| Crystal | Space group | Case | Functional | Remark | Result |
|---|---|---|---|---|---|
| LiAlP2S6 | - | Te substituting for P in a sheet, 1 in 8 | MS0 | - | valence band maximum below the vacuum level 5.87 eV |
| Ru2AuAl3 | P4/mmm | - | DFT-PBEsol | - | volume 13.9 Å³ per atom |
| MgCu2SnTe4 | P-42m | neutral Cu vacancy (V(Cu)), 32 atoms per supercell | DFT-PBEsol | - | DOS near EF (about ±0.4 eV) 0.391 states/eV per atom |
| NaMgIrH6 | F-43m | neutral Na-on-Mg antisite (Na(Mg)), 36 atoms per supercell | DFT-HSE06 | - | calculated largest energy gap near the Fermi level 3.772 eV; calculated electronic gap between occupied and empty levels 0.000 eV; net μ_spin per cell 1 μ_B; largest atomic spin magnetic moment 0.088 μ_B |
| LaScNiP2 | P63mc | - | DFT-PBEsol | doubtful: the average over energy may be far from the value at the Fermi level itself, and can even change the other way | DOS near EF (about ±0.4 eV) 0.257 states/eV per atom |
| Pr2O2Te | I4/mmm | - | DFT-r2SCAN | - | net spin moment 0.80 μ_B/atom |
| Sr2Pt4AlGe3 | P-4m2 | In substituting for Ge (In(Ge)) (4-fold site), 1 in every 12 substituted | DFT-PBEsol | - | DOS near EF (about ±0.4 eV) 0.546 states/eV per atom |
| Ga2Al2N3P | R3m | (11-20) surface, 6.5 Å film | HISS | - | EA 3.19 eV |
| (110)-oriented AuAgIn surface | I4mm | film thickness 6.7 Å | DFT-HSE06 | doubtful: it includes the strain energy of another functional's geometry | γ_surf 0.57 J/m^2 |
| HgZn2STeSe | Cm | - | MACE-MPA-0 (machine-learned potential) | - | volume 26.6 Å³ per atom |
| (100)-oriented VCoNi2Si5 surface | Imm2 | film thickness 5.7 Å | r2SCAN+rVV10 | - | DOS near EF (about ±0.2 eV) 0.438 states/eV per atom |
| Co3AuSn2 | - | (10-10) film, around 11 Å in thickness, indices relative to the ordered structure's axes, outermost Sn exchanged for Si | DFT-PBEsol | - | mean nearest-neighbour distance 2.437 Å; height difference Δz between the highest and lowest atoms 9.581 Å; first-neighbor distance from a substitutional site to the film's host atoms 2.204 Å |
| Ta6Nb | C2/m | (100) surface, 15.4 Å film | BEEF-vdW | - | DOS near EF (about ±0.2 eV) 1.294 states/eV per atom |
| γ-Ni2SiO4 | - | Ir substituting for Si (Ir(Si)), 1 in every 4 substituted | PBEsol+SOC | doubtful: the moment doesn't fit the electron count, so bands are partly filled on this k-mesh | net μ_spin per cell 13.4 μ_B; largest atomic spin magnetic moment 1.433 μ_B; maximum absolute local orbital moment 0.292 μ_B |
| (110)-oriented FeCo2Ni surface | P4mm | film thickness 3.5 Å | BEEF-vdW | - | net spin moment 1.80 μ_B/atom |
| NaCa2AgBr6 | R3 | In substituting for Ca (In(Ca)) (site 1 of 2), 1 in every 6 substituted | vdW-DF-C09 | doubtful: it includes the strain energy of another functional's geometry | ΔE_sub 4.60 eV |
| Pd2B | Pnnm | - | WC | - | DOS near EF (about ±0.4 eV) 0.269 states/eV per atom |
| NbCrN | P4/nmm | Sn substituting for Cr, 1 in 8 | PBEsol+DMFT | - | largest long-lived d-shell local moment in the paramagnetic state 0.341 μ_B; largest instantaneous d-shell moment m_inst 1.974 μ_B |
| Ba2ZrSnO6 | I4/mmm | S substituting for O, 1 in 18 | DFT-r2SCAN | - | lattice parameter a 5.904 Å; c-axis lattice parameter 8.632 Å; average distance from the impurity site to the 2 nearest atoms 2.435 Å; change in cell volume per atom 4.054 % |
| Pt2Ni2GeTi | P4mm | - | DFT-PBEsol | doubtful: the average over energy may be far from the value at the Fermi level itself, and can even change the other way | DOS near EF (about ±0.4 eV) 0.448 states/eV per atom |
| (100)-oriented ordered ZnSe0.2Te0.8 surface | I-4m2 | film thickness 4.2 Å | DFT (LDA) | doubtful: it includes the strain energy of another functional's geometry | γ_surf 0.44 J/m^2 |
| La3Sn4Bi | I4/mcm | neutral Bi vacancy (V(Bi)), 32 atoms per supercell | DFT-PBEsol | - | DOS near EF (about ±0.4 eV) 0.611 states/eV per atom |
| MgScRhZn | F-43m | (110) surface, 6.8 Å film | MACE-MPA-0 (machine-learned potential) | - | γ_surf 1.09 J/m^2 |
| Ba2In2Bi2P | C2/m | Sb substituting for Bi (Sb(Bi)), 1 in every 8 substituted | DFT-r2SCAN | - | DOS near EF (about ±0.4 eV) 0.290 states/eV per atom |